Simulation summary

According to HSE06, tetragonal MgBeS2 (space group I-42d) has a calculated energy gap of 4.2 eV.